Calculated properties

- amorphous In-Zn mixed oxide with a molar In-to-Zn ratio of 2:1, O atom (bonded to 2 In and 2 Zn at 1.99 to 2.37 Å), defect-free, quenched sample 7: r2SCAN with semicore states (remark: such values missed their lab check; a learned potential made the glass) ¹⁷O quadrupole coupling constant (C_Q) 3.46 MHz
- the reaction MoBr4* + SiCl3* → MoBr3* + SiBrCl3* on Si-terminated hexagonal MoSi2(10-11): harmonic transition-state theory on optB88-vdW//rev-vdW-DF2 (remark: the same calculation in rev-vdW-DF2 missed its lab check on barriers; the surface itself rearranges) log10 of the forward rate constant in s⁻¹ at 200 °C, per site at unit coverages -5.4, log10 of the forward rate constant in s⁻¹ at 300 °C, per site at unit coverages -2.2, log10 of the forward rate constant in s⁻¹ at 400 °C, per site at unit coverages 0.0, 300 °C reverse rate constant per site at unit coverages, log10(k/s⁻¹) -0.1
- amorphous In-Ga-Zn oxide (In:Ga:Zn = 1:3:2), O atom (bonded to 3 Ga and 1 Zn; to 2 Ga and 1 Zn without the defect; 2.45 Å from the defect) at interstitial H (charge -1; as H on metal; nearest metals Ga at 1.8 Å, Zn at 1.8 Å, Zn at 2.8 Å, In at 2.9 Å and Ga at 3.1 Å): HSE06 on r2SCAN geometries (remark: such values missed their lab check; a learned potential made the glass; usually not the lowest form at this charge) ¹⁷O quadrupole coupling constant (C_Q) 3.73 MHz
- a bilayer of SnSSe (S-Sn-Se from the bottom) on ZrSe2 in AbC BaC stacking, sites lettered from the bottom, anions in capitals, strained to a common lattice: r2SCAN+rVV10 (remark: not checked against measurements) zone-center VBM energy with the top-side vacuum level set to zero -5.714 eV, fraction of the VBM state localized on layer 1 from the bottom 100 %, fraction of the VBM state localized on layer 2 from the bottom 0.00 %, CBM at M vs. vacuum (top surface) -5.168 eV, proportion of the conduction-band-edge state localised in layer 1 from the bottom 31 %, proportion of the conduction-band-edge state localised in layer 2 from the bottom 69 %